Simulation summary

With HSE06, we obtain for tetragonal Heusler MnRh₂Sb a net magnetic moment μ of 1.2 μ_B/atom. With PBEsol, we obtain for In2CrTeO8 (space group Cmmm) a net magnetic moment μ of 0.2 μ_B/atom.